Computed values

DFT-r2SCAN gives NaCl-type ZrSe a formation energy per atom of -1.17 eV per atom.
r2SCAN+U with independent particles and r2SCAN+U's gap, at long wavelengths gives ScV2O6 in Cm a Δn(ω→0) in the IPA of 0.063 and an index of refraction n(λ → ∞) at the independent-particle level of 2.32.
r2SCAN, for the best-conducting or the mean polarisation gives La11Ru4Cd9 in Cmmm an energy of the lowest-lying plasmon mode for the most conducting or the mean polarization of 11.48 eV.
r2SCAN+DMFT at 600 K with a fixed double counting, paramagnetic, with an assumed rate for phonons gives CsCr2Se4 in P2/m (remark: sensitive to the assumed scattering) a DMFT Seebeck coefficient at 600 K of -32.7 uV/K.
DFT-r2SCAN predicts that Y2InSn3 in Cmmm has a magnetization M of 0.00 μ_B/atom.
r2SCAN+rVV10 predicts that a BiTeSe3(113) slab in P2_1/m has a surface formation energy of 0.15 J m⁻².
DFT-HSE06 gives arsenopyrite-type RhSb2 a calculated band gap of 0.12 eV.
DFT-r2SCAN predicts that Mn8Sn5 in Pnma has an absolute ratio of negative- to positive-Grüneisen mode contributions to thermal expansion at 300 K, calculated with r²SCAN of 0.00 %, a mean linear thermal expansion coefficient at 300 K within the full quasi-harmonic approximation (r2SCAN) of 19.2 ×10⁻⁶ K⁻¹ and a Young's modulus × (r2SCAN average linear CTE at 300 K)² of 33.4 J/(m³ K²).
HSE06+D3 predicts that Rb2Sb4S7 in P-1 has a calculated band gap of 2.70 eV.
DFT-PBEsol gives MnP-type RhAs a formation energy per atom of -0.51 eV per atom.
r2SCAN+rVV10 gives Mg2Zn3SeS4 in I-4m2 a formation energy per atom of -1.18 eV per atom.
r2SCAN+rVV10 gives a NbCrGe(10-11) slab in P-62m a surface formation energy of 2.36 J m⁻².
r2SCAN with spin-orbit coupling gives MoAl5 in R-3c a r²SCAN bandgap E_g with SOC of 0.00 eV.
phonons alone in PBEsol, at 300 K, with spin-orbit coupling predicts that Nb3Se2 in I4/mmm has an electron-phonon resistivity at 300 K (SOC included) of 24.75 μΩ cm and a conduction-electron mean free path at 300 K with spin-orbit effects included of 7.9 nm.
DFT-PBEsol gives Th3Hg2C in Pmmn a logarithmic average phonon frequency ω_log of 8.0 meV, a clean-limit London penetration depth of 70 nm, a clean-limit coherence length of 622 nm and a product λ⟨ω²⟩ of EPC constant and mean square phonon frequency of 127 meV².
Boltzmann equation in the hybrid HSE06 predicts that rock-salt MgSe (temperature: 300) has an average lattice thermal conductivity at 300 K from the Boltzmann transport equation (HSE06) of 9.49 W/m-K, a κ_L along the lowest-κ direction at 300 K (HSE06, BTE) of 9.49 W/m-K, a κ_L,max/κ_L,min at 300 K (HSE06, BTE) of 1.00, an average fractional linewidth Γ/ω at T = 300 K from the HSE06 phonon BTE of 3.59 % and a proportion of lattice thermal conductivity due to interband phonon tunnelling at 300 K (Boltzmann transport, HSE06) of 1.26 %.
Boltzmann equation in r2SCAN+rVV10 predicts that Cd5SeS4 in R3m has a fractional contribution of intermode tunnelling to κ_ph at T = 300 K from the phonon Boltzmann equation in r2SCAN of 2.43 %, a κ_L,max/κ_L,min at 300 K (r2SCAN, BTE) of 1.30, a r2SCAN BTE phonon thermal conductivity κ_ph in the direction of poorest heat conduction at 300 K of 5.09 W/m-K, a mean fractional phonon linewidth at T = 300 K from r²SCAN Boltzmann transport calculations of 1.29 % and a Tr(κ_L)/3 at 300 K from DFT (r2SCAN) and the Boltzmann transport equation of 6.12 W/m-K.
HSE06, on the structure from r2SCAN0 gives K2NiF4-type Ca2GeO4 in I4/mmm a high-frequency dielectric constant (HSE06) of 3.49.
DFT-r2SCAN predicts that YPd2Sn in Pna21 has a crystallographic density D_x of 8.49 g/cm³, an energy relative to competing phases of 48 meV atom⁻¹, a cohesive energy of the solid of 4.75 eV per atom and a DOS at the Fermi level of 0.30 per eV per atom.
r2SCAN, without spin-orbit coupling, averaged at 300 K, over all directions predicts that YMoN2 in P-1 has an avg. m_h* of 0.93 m0.
DFT-r2SCAN gives ZnHfN2 in P3m1 a crystallographic density D_x of 9.37 g/cm³, an energy relative to competing phases of -69 meV atom⁻¹ and a cohesive energy of the solid of 5.55 eV per atom.
r2SCAN+rVV10 gives KLiTe in P4/nmm a lattice thermal conductivity along the a axis at 300 K from the Boltzmann transport equation with r2SCAN of 3.39 W/m-K, a b-axis κ_l at T = 300 K obtained by solving the BTE with the r²SCAN functional of 3.39 W/m-K, a c-axis lattice thermal conductivity at 300 K from the Boltzmann transport equation with r2SCAN of 1.73 W/m-K, a MFP below which phonons contribute 50% of κ_lat at 300 K (r²SCAN, BTE) of 20.0 nm, a κ_L (avg., isotopically pure, 300 K, r2SCAN-BTE) of 2.96 W/m-K and a fractional four-phonon contribution to the inverse lifetime of heat-carrying phonons at 300 K from Boltzmann transport theory at the r2SCAN level of 17.0 %.
the bands' velocities (r2SCAN, with PBEsol's spin-orbit correction) gives Ta5Ga2C3 in R-3m a r²SCAN intraband plasma frequency with spin-orbit coupling correction, if any of 3.04 eV.
DFT-r2SCAN predicts that Pd8Au2Ge in P4/mmm (remark: the magnetic order is undecided) has a maximum local moment m_max of 0.12 Bohr magnetons, a volume magnetization μ_0M of 0.03 T, a magnitude of the spin polarisation of the Fermi-level density of states of 33 % and a magnetic energy difference ΔE = E_other − E_FM (lowest-energy other order) of 1 meV per magnetic atom.
r2SCAN+rVV10 predicts that KGaTe2 in I-42d has a volume per atom of 35.2 Å^3/atom.
Meep, on r2SCAN with the gap of HSE06 gives Ba2Ge5Si3O18 in P-6 a polarization extinction ratio (PER) of the wire grid at 193 nm of 1.7 dB and a wire-grid polarizer transmittance at 193 nm of 86 %.
DFT-PBEsol gives KTa2Se4 in Pm a calculated band gap of 0.00 eV.
DFT-r2SCAN gives Zr3RhN in Cmcm a calculated band gap of 0.00 eV.
r2SCAN+rVV10 gives BiIn3S6 in P2_1/m a shear modulus G of 22 GPa and a modulus of elasticity of 55 GPa.
r2SCAN+rVV10 predicts that In5As3S3 in Cm has a calculated band gap of 1.12 eV.
DFT-PBEsol predicts that DyCoSn in Pnma (remark: 4f moments left out; the magnetic order is undecided) has a magnetization M of 0.00 μ_B/atom.
r2SCAN's bands fitted to HSE06's (with spin-orbit coupling) predicts that SrCu2GeSe4 in Ama2 has an E_g of the adopted band structure in HSE06 with spin-orbit interaction of 1.70 eV.